Computed values

Crystal, Symmetry, System, Method, Remark, Result
gas-phase dissociative electron attachment e⁻ + PH2(NEtMe) → PH(NEtMe)⁻ + H, -, -, ωB97M-V//ωB97X-D3(BJ), not checked against measurements, minimum energy thermochemically required for the reaction at 0 K 2.39 eV
"tetragonal (P42/nmc) HfO2 with La on 6.25% of the cation sites, compensating vacancies on 1.56% of the O sites and uncompensated vacancies on 3.12% of the O sites", -, "stress-free, one quasi-random Hf30La2O61 cell", PBEsol, "the same calculation in r2SCAN+rVV10 missed its lab check; the tetragonal cell is distorted, and is tetragonal only on average", "orientationally averaged static dielectric constant, clamped cell 33.1; ε_min^S (static, smallest principal value) 27.0; middle eigenvalue of the static dielectric tensor at fixed strain 32.0; highest principal static k value at fixed strain 40.3"
gas-phase reaction W(OH)5 → W(OH)4 + OH, -, -, a collision-limit estimate on r2SCAN-D4//PBE0-D3(BJ), not checked against measurements, log₁₀ of the upper-bound high-pressure-limit rate coefficient in s⁻¹ at 200 °C -26.8; log₁₀ of the upper-bound high-pressure-limit rate coefficient in s⁻¹ at 300 °C -19.0; log₁₀ of the upper-bound high-pressure-limit rate coefficient in s⁻¹ at 400 °C -13.5
SiMe3Cl adsorbed on bare Pt(111), -, "coverage 0.94 per nm², intact", r2SCAN+rVV10, "this method missed its lab check; at best metastable, as a reacted form is lower in r2SCAN+rVV10", "energy of adsorption, negative when adsorption is favorable -0.80 eV"
F-passivated 2×1 Si(100) surface with each dimer atom capped by a single F, -, "one impact of a neutral 25 eV Ar atom, incident along the normal, aimed at a point 0.1 Å from the middle of the widest gap between the top atoms, on a line that passes 1.89 Å from Si 1.2 Å below the top and 0.15 Å from Si 2.5 Å below the top, slab at 0 K, at the moment of the greatest force on the projectile", r2SCAN, "not checked against measurements; one trajectory, not a mean", system potential energy measured from that of the unperturbed target and the free projectile 13.94 eV
gas-phase dissociative ionization e⁻ + AlMe2I → AlMeI⁺ + CH3 + 2 e⁻, -, -, CCSD(T)//ωB97X-D3(BJ), not checked against measurements, minimum energy thermochemically required for the reaction at 0 K 10.18 eV
HfZrO4, Pc, "interstitial H next to interstitial O, polar orthorhombic phase, Hf and Zr in alternate (001) planes, charge 0, spin 1/2, about C1 symmetry, nucleus: Zr with 7 O at 2.10 to 2.24 Å, 3.6 Å from the atom with the most spin", HSE06, this charge is never the stable one; the isotropic part lacks core polarization, Zr-91 spin-dipolar hyperfine constant A_dip (A∥ = A_iso + 2A_dip) -0.92 MHz
Σ21 (4-21)[11-2] symmetric tilt grain boundary in diamond-cubic Ge, -, -, r2SCAN, -, "radius of the largest interstitial hole, to the nearest nucleus 2.89 Å"